Relaxed structures from a DFT study of Be on C's site next to O on C's site in C (Fd-3m)

They can include metastable forms and reference structures, such as a clean host or a free molecule. Learned potentials proposed many of the starting structures, and made any amorphous part.

A periodic cell (BeC254O), relaxed in r2SCAN:
256
Lattice="-7.1195 7.1195 7.1195 7.1195 -7.1195 7.1195 7.1195 7.1195 -7.1195" pbc="T T T"
C 6.23 6.225 -6.216
C 7.107 5.323 -5.318
C 4.447 6.227 -4.447
C 7.937 6.18 -4.399
C 6.23 7.996 -4.445
C 5.334 5.336 -3.555
C 8.879 5.336 -3.555
C 7.107 7.099 -3.542
C 9.787 2.671 -2.67
C 4.446 4.448 -2.668
C 8.01 4.44 -2.66
C 6.212 6.232 -2.653
C 4.447 8.006 -2.668
C 3.561 1.784 -1.782
C 7.119 1.778 -1.778
C 10.676 1.78 -1.781
C 5.339 3.559 -1.779
C 8.895 3.554 -1.774
C 3.558 5.341 -1.779
C 7.116 5.337 -1.775
C 1.779 7.12 -1.78
C 5.33 7.116 -1.77
C 3.559 8.898 -1.781
C 9.787 0.89 -0.89
C 4.451 2.669 -0.889
C 8.009 2.667 -0.886
C 6.228 4.449 -0.887
C 2.669 4.453 -0.89
C 9.787 4.45 -0.891
C 0.889 6.231 -0.89
C 4.443 6.231 -0.884
C 8.008 6.229 -0.889
C 2.668 8.009 -0.889
C 6.227 8.009 -0.887
C 0.89 9.787 -0.891
C 4.449 9.787 -0.89
C 2.666 11.552 -0.906
C 1.821 1.835 -0.054
C 7.118 -0.001 0.001
C 10.675 0 0
C 5.339 1.777 0.003
C 8.897 1.778 0.002
C 12.451 1.779 0.002
C 0 3.566 0.002
C 3.561 3.562 -0.004
C 7.119 3.559 0.002
C 10.676 3.561 0
C 1.779 5.342 0
C 5.337 5.339 0.002
C 0.001 7.121 0.002
C 3.556 7.119 0.003
C 7.119 7.119 0
C 1.779 8.899 0.001
C 5.34 8.898 0.001
C 0.001 10.679 0.003
C 3.561 10.675 -0.002
O 0.827 0.951 0.829
C 6.228 -0.89 0.89
C 9.787 -0.889 0.892
C 4.449 0.888 0.892
C 8.008 0.889 0.891
C 11.564 0.889 0.891
C 2.673 2.669 0.904
C 6.23 2.671 0.891
C 9.787 2.67 0.89
C 0.889 4.454 0.891
C 4.45 4.451 0.894
C 8.009 4.45 0.89
C -0.891 6.231 0.89
C 2.668 6.231 0.892
C 6.229 6.23 0.891
C 0.89 8.01 0.891
C 4.448 8.01 0.891
C -0.892 9.787 0.891
C 2.669 9.789 0.89
C 0.89 11.569 0.892
C 7.118 -1.78 1.78
C 10.677 -1.779 1.781
Be 1.796 -0.018 1.798
C 5.337 0 1.78
C 8.897 0 1.781
C 12.455 0.001 1.779
C -0.056 1.835 1.823
C 3.576 1.792 1.801
C 7.118 1.78 1.781
C 10.675 1.78 1.78
C 1.778 3.563 1.779
C 5.348 3.568 1.784
C 8.898 3.56 1.78
C -0.001 5.342 1.78
C 3.558 5.34 1.781
C 7.121 5.342 1.78
C -1.781 7.12 1.78
C 1.779 7.12 1.781
C 5.338 7.12 1.78
C -0.001 8.899 1.781
C 3.558 8.9 1.78
C 1.779 10.681 1.78
C 2.664 -2.663 2.666
C 6.227 -2.669 2.669
C 9.787 -2.67 2.67
C 4.442 -0.885 2.666
C 8.007 -0.89 2.67
C 6.228 0.89 2.67
C 9.787 0.888 2.67
C 2.719 0.961 2.72
C 0.902 2.669 2.674
C 4.465 2.686 2.668
C 8.009 2.67 2.67
C 11.564 2.671 2.671
C -0.892 4.453 2.671
C 2.671 4.451 2.673
C 6.234 4.455 2.669
C 0.89 6.231 2.67
C 4.448 6.23 2.67
C -0.891 8.009 2.67
C 2.669 8.01 2.67
C 0.888 9.789 2.67
C -0.908 11.552 2.668
C 3.555 -3.556 3.556
C 7.118 -3.559 3.558
C 5.334 -1.776 3.556
C 8.898 -1.778 3.559
C 3.563 0.019 3.564
C 7.118 0 3.56
C 10.677 0 3.56
C -1.784 1.784 3.563
C 1.8 1.792 3.577
C 5.343 1.783 3.562
C 8.898 1.777 3.558
C -0.006 3.562 3.563
C 3.562 3.565 3.564
C 7.12 3.561 3.56
C 10.677 3.559 3.559
C -1.78 5.341 3.559
C 1.779 5.34 3.56
C 5.339 5.341 3.559
C 0.001 7.119 3.558
C 3.557 7.12 3.559
C 7.118 7.119 3.558
C -1.783 8.898 3.56
C 1.779 8.9 3.56
C 5.337 8.9 3.558
C -0.004 10.675 3.562
C 6.226 -4.448 4.448
C 4.445 -2.666 4.447
C 8.007 -2.667 4.447
C 2.664 -0.885 4.444
C 6.227 -0.889 4.45
C 8.008 0.889 4.45
C 9.787 2.664 4.445
C -2.67 4.448 4.447
C 8.011 4.448 4.449
C -4.448 6.227 4.449
C -0.885 6.231 4.445
C 6.228 6.229 4.447
C -2.669 8.006 4.449
C 0.89 8.01 4.45
C 4.446 8.011 4.447
C 9.787 -0.89 4.45
C 0.89 0.888 4.451
C 4.458 0.888 4.46
C -0.89 2.669 4.452
C 2.666 2.686 4.467
C 6.231 2.67 4.451
C 0.892 4.451 4.452
C 4.45 4.453 4.451
C 2.668 6.23 4.45
C -0.892 9.787 4.451
C 5.336 -3.558 5.338
C 8.903 -3.551 5.331
C 3.555 -1.776 5.336
C 7.118 -1.778 5.339
C 1.779 0 5.338
C 5.344 0.003 5.345
C 0.001 1.777 5.341
C 3.561 1.783 5.344
C 7.12 1.78 5.341
C -1.781 3.559 5.34
C 1.782 3.568 5.35
C 5.339 3.559 5.341
C 8.901 3.55 5.332
C -3.557 5.336 5.335
C 0 5.339 5.339
C 3.557 5.341 5.341
C 7.114 5.337 5.337
C -1.772 7.116 5.332
C 1.778 7.12 5.34
C 5.33 7.115 5.331
C 4.446 -4.448 6.228
C 8.006 -4.44 6.22
C 6.226 -2.668 6.228
C 4.448 -0.889 6.229
C 2.669 0.89 6.23
C 6.231 0.889 6.233
C 0.89 2.671 6.232
C 4.449 2.67 6.233
C -0.888 4.449 6.229
C 6.229 4.447 6.231
C 2.667 4.455 6.236
C -6.217 6.225 6.231
C -2.654 6.232 6.213
C 0.889 6.23 6.23
C 4.445 6.229 6.229
C -4.447 7.996 6.231
C -0.889 8.009 6.229
C 6.219 8.011 6.22
C 1.779 -1.78 7.119
C 5.337 -1.778 7.119
C 3.558 0 7.119
C 1.779 1.78 7.12
C 5.34 1.78 7.121
C 0 3.559 7.12
C 3.559 3.561 7.121
C -5.32 5.322 7.108
C -1.777 5.337 7.117
C 1.779 5.342 7.123
C 5.336 5.337 7.116
C -3.544 7.099 7.108
C 7.063 7.077 7.065
C -4.401 6.179 7.939
C 6.219 -4.44 8.008
C 4.446 -2.667 8.008
C 2.669 -0.89 8.009
C 0.89 0.889 8.01
C 4.448 0.889 8.009
C -0.888 2.667 8.011
C 2.668 2.67 8.01
C -2.661 4.44 8.012
C 4.447 4.448 8.013
C 0.888 4.45 8.011
C 5.33 -3.551 8.904
C 3.557 -1.778 8.9
C 1.779 0 8.899
C 0.001 1.778 8.899
C 3.556 1.777 8.9
C -1.776 3.554 8.897
C 1.779 3.56 8.899
C 5.33 3.55 8.903
C -3.557 5.336 8.88
C 2.668 -2.67 9.789
C 0.89 -0.889 9.788
C 4.448 -0.89 9.789
C -0.891 0.89 9.789
C 2.668 0.888 9.788
C -2.671 2.671 9.789
C 0.889 2.67 9.789
C 4.443 2.664 9.789
C 1.779 -1.779 10.679
C 3.558 0 10.679
C 1.779 1.78 10.677
C 3.558 3.559 10.678
C 0.889 0.889 11.565
C 2.669 2.671 11.566
C 1.778 0.001 12.456
C 0 1.779 12.453

A periodic cell (BeC254O, charge -1, net moment 1 μB), relaxed in r2SCAN:
256
Lattice="-7.1195 7.1195 7.1195 7.1195 -7.1195 7.1195 7.1195 7.1195 -7.1195" pbc="T T T"
C 4.453 6.229 -4.452
C 7.937 6.186 -4.412
C 3.555 3.558 -3.556
C 5.335 5.336 -3.558
C 8.877 5.341 -3.563
C 3.563 7.119 -3.564
C 7.111 7.102 -3.552
C 2.665 2.67 -2.665
C 6.226 2.668 -2.667
C 9.788 2.673 -2.67
C 4.446 4.45 -2.668
C 8.01 4.443 -2.663
C 2.671 6.231 -2.671
C 6.215 6.235 -2.658
C 4.455 8.008 -2.675
C 3.548 1.783 -1.767
C 7.118 1.78 -1.777
C 10.677 1.78 -1.781
C 1.78 3.567 -1.78
C 5.338 3.56 -1.778
C 8.896 3.556 -1.776
C 3.559 5.343 -1.779
C 7.117 5.34 -1.778
C 1.781 7.121 -1.781
C 5.333 7.118 -1.774
C 3.564 8.898 -1.785
C 2.653 0.883 -0.863
C 6.229 0.891 -0.889
C 9.788 0.891 -0.889
C 0.888 2.684 -0.886
C 4.449 2.673 -0.884
C 8.01 2.668 -0.887
C 2.672 4.458 -0.888
C 6.229 4.451 -0.888
C 0.89 6.233 -0.89
C 4.446 6.234 -0.886
C 2.671 8.01 -0.892
C 2.663 11.552 -0.906
C 7.118 0.001 0.002
C 5.338 1.779 0.004
C 8.899 1.779 0.002
C 12.466 1.77 0.002
C 1.805 1.861 0.015
C 0 3.574 0.001
C 3.573 3.578 0.005
C 7.12 3.56 0.001
C 1.781 5.347 0.001
C 5.342 5.346 0.002
C 0.001 7.122 0.003
C 3.558 7.122 0.002
C 1.78 8.9 -0.001
C -0.001 10.674 0.001
C 3.56 10.675 -0.004
C 1.79 12.441 -0.017
C 6.227 -0.889 0.891
C 9.787 -0.89 0.892
C 4.447 0.891 0.895
C 8.009 0.889 0.891
C 11.572 0.887 0.889
C -0.888 2.684 0.89
C 2.698 2.706 0.905
C 6.231 2.672 0.89
C 9.791 2.669 0.889
C 0.892 4.463 0.894
C 4.459 4.462 0.892
C 8.011 4.45 0.889
C -0.892 6.233 0.892
C 2.67 6.236 0.891
C 6.232 6.233 0.89
C 0.889 8.011 0.891
C 4.449 8.012 0.89
C 2.669 9.79 0.889
C 0.888 11.567 0.889
O 0.961 1.147 0.963
C 7.117 -1.78 1.782
Be 1.782 0.023 1.783
C 5.335 0.001 1.781
C 8.899 -0.001 1.78
C 12.468 -0.003 1.767
C 3.579 1.799 1.806
C 7.12 1.778 1.778
C 10.682 1.778 1.778
C 0.014 1.861 1.807
C -1.781 3.567 1.782
C 1.789 3.584 1.79
C 5.351 3.571 1.783
C 8.9 3.559 1.778
C -0.001 5.347 1.782
C 3.562 5.348 1.781
C 7.123 5.343 1.78
C -1.783 7.121 1.782
C 1.778 7.124 1.78
C 5.34 7.122 1.78
C -0.003 8.9 1.782
C 3.558 8.902 1.779
C 1.777 10.681 1.778
C -0.019 12.441 1.792
C 2.662 -2.661 2.664
C 6.227 -2.67 2.671
C 9.787 -2.67 2.672
C 4.44 -0.884 2.666
C 8.008 -0.89 2.671
C -0.865 0.883 2.655
C 6.229 0.89 2.67
C 9.791 0.888 2.667
C 2.732 0.961 2.734
C -2.667 2.67 2.667
C 0.903 2.706 2.699
C 4.469 2.689 2.67
C 8.01 2.665 2.665
C -0.889 4.458 2.674
C 2.675 4.464 2.677
C 6.236 4.453 2.666
C -2.673 6.231 2.672
C 0.89 6.236 2.671
C 4.449 6.234 2.668
C -0.893 8.01 2.673
C 2.666 8.012 2.668
C 0.887 9.79 2.67
C -0.908 11.552 2.665
C -1.769 1.783 3.55
C 3.554 -3.554 3.556
C 7.117 -3.56 3.563
C 5.334 -1.776 3.557
C 8.898 -1.779 3.56
C 3.568 0.024 3.57
C 7.118 0 3.559
C 1.804 1.799 3.581
C 5.345 1.782 3.563
C 8.901 1.775 3.555
C -3.558 3.558 3.557
C 0.003 3.578 3.574
C 3.564 3.568 3.566
C 7.122 3.553 3.552
C -1.781 5.343 3.56
C 1.78 5.348 3.564
C 5.339 5.34 3.555
C 8.898 5.337 3.559
C -3.565 7.119 3.565
C 0 7.122 3.56
C 3.553 7.123 3.555
C 7.117 7.118 3.559
C -1.787 8.898 3.565
C 1.778 8.902 3.56
C 5.336 8.9 3.56
C -0.006 10.675 3.561
C 4.446 -2.667 4.447
C 2.665 -0.884 4.442
C 6.228 -0.888 4.45
C 0.893 0.891 4.448
C 8.01 0.889 4.448
C 6.232 2.666 4.448
C 9.79 2.662 4.442
C -2.67 4.45 4.448
C 8.008 4.432 4.435
C -0.887 6.234 4.448
C 6.225 6.222 4.44
C 4.438 8.008 4.44
C 6.229 -4.452 4.455
C 8.008 -2.667 4.451
C 4.462 0.888 4.464
C -0.886 2.673 4.451
C 2.668 2.689 4.47
C 0.891 4.462 4.46
C 4.45 4.452 4.451
C -4.454 6.229 4.455
C 2.666 6.234 4.451
C -2.676 8.008 4.457
C 0.889 8.012 4.451
C 5.338 -3.559 5.34
C 3.555 -1.776 5.335
C 7.118 -1.776 5.339
C 1.779 0.001 5.337
C 5.346 0.004 5.348
C 0.003 1.779 5.339
C 3.561 1.782 5.347
C 7.121 1.778 5.34
C 8.902 3.546 5.328
C -1.78 3.56 5.339
C 5.337 3.553 5.339
C -3.56 5.336 5.337
C 0 5.346 5.344
C 3.554 5.34 5.34
C 7.117 5.31 5.314
C -1.776 7.118 5.335
C 1.778 7.122 5.342
C 5.316 7.116 5.318
C 1.781 3.571 5.353
C 4.453 -4.452 6.23
C 2.67 -2.67 6.228
C 6.227 -2.664 6.229
C 0.89 -0.889 6.229
C 4.448 -0.888 6.229
C -0.891 0.891 6.23
C 2.668 0.89 6.231
C 6.233 0.889 6.234
C -2.669 2.668 6.228
C 0.889 2.672 6.233
C 4.446 2.666 6.233
C 8.01 2.665 6.227
C 6.223 4.434 6.225
C -0.89 4.451 6.231
C 2.664 4.453 6.237
C -2.66 6.235 6.217
C 0.888 6.233 6.233
C 4.438 6.222 6.226
C 7.995 6.195 6.212
C 6.215 7.982 6.217
C 6.963 6.938 6.965
C 3.561 -3.56 7.119
C 1.78 -1.78 7.119
C 5.337 -1.776 7.12
C 0.001 0.001 7.119
C 3.558 0 7.12
C -1.779 1.78 7.119
C 1.777 1.778 7.121
C 5.339 1.778 7.123
C -0.001 3.56 7.121
C 3.55 3.553 7.124
C -1.78 5.34 7.118
C 1.778 5.343 7.125
C 5.312 5.31 7.119
C -3.554 7.102 7.113
C 3.558 7.118 7.119
C -4.414 6.186 7.939
C 4.449 -2.667 8.009
C 2.669 -0.89 8.01
C 0.889 0.889 8.011
C 4.446 0.889 8.011
C -0.889 2.668 8.011
C 2.663 2.665 8.012
C 6.225 2.665 8.011
C -2.665 4.443 8.012
C 4.433 4.432 8.01
C 0.887 4.45 8.012
C 6.21 6.195 7.997
C 3.559 -1.779 8.9
C 1.779 -0.001 8.901
C 0 1.779 8.9
C 3.553 1.775 8.903
C 5.326 3.546 8.904
C -1.777 3.556 8.897
C 1.777 3.559 8.902
C -3.564 5.341 8.879
C 3.557 5.337 8.9
C 2.671 -2.67 9.788
C 0.891 -0.89 9.789
C -0.891 0.891 9.79
C 2.666 0.888 9.792
C -2.671 2.672 9.789
C 0.888 2.669 9.793
C 4.441 2.662 9.792
C 1.776 1.778 10.684
C 0.887 0.887 11.574
C 1.765 -0.003 12.47
C 0 1.77 12.467

A periodic cell (BeC254O, charge -2), relaxed in r2SCAN:
256
Lattice="-7.1195 7.1195 7.1195 7.1195 -7.1195 7.1195 7.1195 7.1195 -7.1195" pbc="T T T"
C 6.23 6.229 -6.231
C 5.34 7.12 -5.341
C 4.452 6.23 -4.451
C 4.448 9.788 -4.448
C 5.342 5.337 -3.562
C 3.564 7.123 -3.559
C 5.338 8.898 -3.557
C 3.559 10.678 -3.558
C 2.669 2.67 -2.67
C 4.45 4.442 -2.678
C 8.015 4.449 -2.674
C 2.677 6.233 -2.674
C 6.231 6.229 -2.671
C 4.45 8.01 -2.669
C 2.67 9.79 -2.668
C 3.559 1.78 -1.78
C 1.787 3.563 -1.775
C 5.343 3.554 -1.786
C 8.915 3.562 -1.794
C 3.564 5.329 -1.791
C 7.122 5.337 -1.783
C 1.781 7.122 -1.783
C 5.337 7.115 -1.781
C 3.558 8.898 -1.778
C 2.669 0.891 -0.889
C 6.231 0.892 -0.892
C 9.776 0.896 -0.881
C 0.905 2.667 -0.873
C 4.451 2.669 -0.892
C 8.017 2.668 -0.897
C 2.673 4.446 -0.892
C 6.231 4.442 -0.898
C 0.891 6.234 -0.887
C 4.446 6.207 -0.91
C 2.666 8.003 -0.897
C 6.222 8.009 -0.882
C 4.446 9.785 -0.879
C 2.67 11.563 -0.882
C 3.559 0.003 0
C 7.119 0.004 0.001
C 10.677 0.001 0
C 1.788 1.784 0.009
C 5.341 1.781 -0.002
C 8.895 1.779 0.004
C 0.003 3.563 0.008
C 3.562 3.558 0.001
C 7.125 3.558 -0.007
C 1.779 5.334 0.001
C 5.341 5.326 -0.014
C -0.004 7.122 0.003
C 3.564 7.087 -0.027
C 7.117 7.116 -0.003
C 1.757 8.901 -0.021
C 5.32 8.892 0.018
C 3.557 10.666 0.016
C 1.779 12.458 0
C 2.668 -0.885 0.89
C 6.234 -0.88 0.893
C 9.79 -0.887 0.891
C 0.889 0.891 0.89
C 4.45 0.894 0.89
C 8.008 0.896 0.893
C 11.569 0.891 0.889
C -0.892 2.67 0.891
C 2.673 2.669 0.895
C 6.232 2.671 0.888
C 9.789 2.671 0.89
C 0.887 4.446 0.894
C 4.45 4.446 0.888
C 8.01 4.449 0.888
C -0.895 6.233 0.899
C 2.664 6.215 0.886
C 6.22 6.214 0.874
C 0.881 8.003 0.888
C 4.413 7.979 0.878
C 2.666 9.739 0.887
C -0.889 9.79 0.892
C 0.896 11.563 0.891
C 3.417 8.726 1.639
C 3.56 -1.766 1.782
C 7.139 -1.754 1.787
C 10.68 -1.779 1.781
C 1.778 0.003 1.78
C 5.341 0.009 1.781
C 8.905 0.009 1.782
C -0.002 1.78 1.781
C 3.561 1.783 1.783
C 7.119 1.784 1.781
C 10.681 1.781 1.78
C 1.779 3.558 1.784
C 5.34 3.561 1.778
C 8.901 3.56 1.779
C -0.013 5.329 1.786
C 3.558 5.336 1.78
C 7.118 5.337 1.775
C -1.781 7.123 1.786
C 1.751 7.087 1.786
C 5.346 7.106 1.76
C 0 8.898 1.779
C -1.779 10.678 1.781
C 1.794 10.666 1.779
C 0.003 12.457 1.778
C 2.656 7.979 2.635
C 6.264 7.965 2.6
C 2.677 -2.658 2.668
C 9.791 -2.667 2.67
C 6.268 -2.619 2.683
C 0.891 -0.888 2.67
C 4.454 -0.874 2.675
C 8.023 -0.873 2.672
C -0.89 0.89 2.67
C 2.668 0.894 2.672
C 6.23 0.898 2.671
C 9.793 0.895 2.67
C 0.886 2.669 2.672
C 4.448 2.672 2.67
C 8.01 2.673 2.67
C -0.9 4.442 2.672
C 2.666 4.446 2.672
C 6.228 4.451 2.668
C -2.672 6.23 2.674
C 0.868 6.207 2.668
C 4.447 6.231 2.668
C 8.014 6.223 2.672
C -0.89 8.01 2.672
C -2.67 9.788 2.67
C 0.899 9.785 2.668
C -0.887 11.568 2.669
C 7.113 7.122 3.538
C 1.796 8.892 3.542
C 3.587 -3.465 3.591
C 7.14 -3.538 3.587
C 1.782 -1.774 3.56
C 8.913 -1.767 3.563
C 5.353 -1.747 3.575
C 0 0 3.56
C 3.56 0.009 3.563
C 7.125 0.012 3.562
C 1.776 1.781 3.563
C 5.337 1.786 3.559
C 8.901 1.784 3.56
C -0.008 3.554 3.564
C 3.556 3.561 3.562
C 7.117 3.563 3.558
C -1.784 5.337 3.564
C 1.764 5.326 3.563
C 5.335 5.344 3.557
C -3.562 7.12 3.562
C -0.003 7.115 3.559
C 3.538 7.106 3.568
C -1.779 8.898 3.56
C 0.006 10.676 3.556
C 8.01 0.896 4.448
C 6.224 2.673 4.446
C 4.447 4.451 4.45
C 8.008 4.452 4.45
C 2.653 6.214 4.442
C 6.221 6.239 4.443
C 0.896 8.009 4.444
C -0.887 9.787 4.446
C 2.702 9.783 4.427
C 6.297 -4.381 4.519
C 4.461 -2.619 4.49
C 8.03 -2.649 4.451
C 2.671 -0.88 4.455
C 6.237 -0.87 4.459
C 0.887 0.892 4.453
C 4.449 0.898 4.452
C -0.895 2.667 4.455
C 2.666 2.671 4.453
C -2.673 4.448 4.455
C 0.881 4.442 4.453
C -4.452 6.229 4.452
C -0.893 6.229 4.452
C -2.671 8.009 4.451
C 4.378 7.965 4.485
C 7.126 -1.769 5.347
C 1.779 0.004 5.341
C 5.34 0.012 5.347
C -0.007 1.778 5.346
C 3.559 1.784 5.341
C 7.111 1.786 5.332
C -1.785 3.556 5.347
C 1.771 3.558 5.346
C 5.337 3.563 5.339
C 8.895 3.559 5.34
C -3.563 5.338 5.344
C -0.005 5.337 5.344
C 3.553 5.337 5.34
C 7.114 5.346 5.335
C -1.781 7.12 5.341
C 1.775 7.117 5.339
C 5.317 7.122 5.335
C 0.005 8.898 5.334
C 3.554 8.883 5.343
C 7.13 -5.314 5.352
C 5.365 -3.538 5.362
C 3.565 -1.754 5.361
C 6.225 -6.223 6.222
C 4.454 -4.447 6.228
C 2.675 -2.665 6.231
C 0.889 -0.889 6.228
C 4.451 -0.873 6.245
C 2.672 0.896 6.229
C 6.227 0.896 6.232
C 0.881 2.668 6.239
C 4.449 2.673 6.231
C 7.994 2.666 6.216
C -0.896 4.449 6.237
C 2.667 4.449 6.232
C 6.228 4.452 6.23
C -2.671 6.231 6.232
C 0.887 6.23 6.231
C 4.451 6.223 6.236
C 6.229 -2.649 6.252
C 7.115 -7.115 7.115
C 5.339 -5.338 7.116
C 3.563 -3.56 7.119
C 1.78 -1.779 7.119
C 5.341 -1.767 7.135
C 3.56 0.009 7.126
C 1.783 1.779 7.116
C 5.339 1.784 7.122
C -0.015 3.562 7.137
C 3.558 3.56 7.123
C 7.118 3.559 7.117
C -1.781 5.345 7.123
C 1.778 5.34 7.121
C 5.336 5.337 7.123
C 4.448 -2.667 8.013
C 2.669 -0.887 8.012
C 0.897 0.896 7.998
C 4.448 0.895 8.015
C -0.914 2.663 8.043
C 2.668 2.671 8.011
C 4.45 4.448 8.013
C -2.673 4.462 8.018
C 0.89 4.455 8.016
C 5.335 -3.563 8.902
C 3.559 -1.779 8.902
C 1.779 0.001 8.899
C 0.002 1.764 8.896
C 3.558 1.781 8.902
C 1.778 3.56 8.904
C -1.751 3.654 8.929
C 2.671 -2.671 9.792
C 2.667 0.891 9.791
C 0.886 2.672 9.795
O -2.527 3.003 9.934
C 1.782 -1.783 10.677
Be -1.787 1.809 10.674
C 1.775 1.782 10.681
C 3.561 3.557 10.676
C 0.881 0.897 11.566
C 1.774 0.004 12.456
C 0.887 -0.887 13.347
